Computed values

* Co3Pd [P-3m1]: DFT-LDA magnetic moment 1.3 μB per atom
* Cu3Mg2O5 [I-4m2, tetragonal]: SCAN magnetic moment 0.3 μB per atom
* MgMnSc4Se8 [F-43m, cubic]: GGA-PBEsol magnetic moment 0.4 μB per atom
* VSn3S6Se2 [P2/m], -0.8% biaxial strain in the (001) plane: PBE+D3(BJ) magnetic moment 0.1 μB per atom
* S2Te2VW [P3m1, trigonal], (0001) in-plane biaxial strain of +3%: DFT-LDA magnetic moment 0.1 μB per atom
* Cl6Cr [Im-3m, cubic], constrained to the MoCl6 lattice: rev-vdW-DF2 (remark: doubtful: the smearing may have much effect on the result) magnetic moment 0.0 μB per atom
* Fe2PtPd9 [P4/mmm]: DFT-LDA magnetic moment 0.7 μB per atom
* CoCuAl [Imma], at 4 GPa: GGA-PBE magnetic moment 0.3 μB per atom
* Co3Fe2Ni3 [P4mm, tetragonal]: GGA-PBEsol magnetic moment 1.5 μB per atom
* AgF4Fe [Cmmm, orthorhombic], -1.5% [100] uniaxial strain: HSE03 magnetic moment 0.0 μB per atom
* FeCoZnSi [F-43m], at 6 GPa: GGA-PBE magnetic moment 0.9 μB per atom
* VTe2, sheet: DFT-LDA magnetic moment 0.0 μB per atom
* FeO6RuSc2 [R3, rhombohedral]: GGA-PBEsol magnetic moment 0.4 μB per atom
* Li2CuW2O8 [P-1], +1.5% uniaxial strain along [100]: revPBE magnetic moment 0.1 μB per atom
* Sr2MnO4 [I4/mmm]: GGA-PBEsol (remark: not the ground state) magnetic moment 0.4 μB per atom
* CrAs [P63/mmc]: GGA-PBEsol magnetic moment 1.2 μB per atom; vs experiment: CrAs (zincblende, F-43m): saturation moment per atom 1.5 μB (film, 300 K, epitaxial on GaAs(001), field in plane, SQUID magnetometry)